## monoclinic Ag₂CdGeSeTe₃ (Cm), uniaxial strain ε = +1% along [100]
r2SCAN results
lowest zone-center optical phonon frequency (negative if imaginary): 27.38 cm-1

## CrB-type YSi, uniaxial strain ε = -0.8% along [100]
r2SCAN results
N(E) within ~0.2 eV of E_F: 0.486 states/eV per atom
mean Fermi speed: 4.705 10⁵ m/s
strain energy E_s: 0.675 meV atom⁻¹
uniaxial stress σ (positive in tension): -1.192 GPa

## cubic Mg₂Rh₆C (Fm-3m)
r2SCAN results
volume: 13.5 Å^3/atom

## monoclinic SrCaAl₂Si₂O₈F₂ (C2)
SevenNet-0+D3(BJ) (machine-learned potential) results
VRH shear modulus G: 58.19 GPa
Young's modulus (Voigt–Reuss–Hill average): 150.6 GPa
maximum zone-centre vibrational frequency of the computational cell: 944.1 cm-1
VRH Poisson's ratio: 0.294
longitudinal acoustic velocity (polycrystalline average): 7.296 km/s
transverse acoustic velocity v_T in polycrystalline form: 3.943 km/s

## orthorhombic LaWO₄ (Cmmm), constrained to the ScWO₄ lattice
r2SCAN results
calculated energy gap: 0.00 eV

## orthorhombic Mo₂Sn₃Sb (Fmm2)
AM05 results
N(E) within ~0.2 eV of E_F: 0.520 states/eV per atom

## tetragonal Ag₂In₂SnSb (P-4m2)
HISS results
N(E) within ~0.2 eV of E_F: 0.343 states/eV per atom

## monoclinic LaGaOSeS (P2₁/m)
r2SCAN results
relative permittivity ε_r (electronic contribution, averaged over directions): 6.745
mean long-wavelength refractive index: 2.597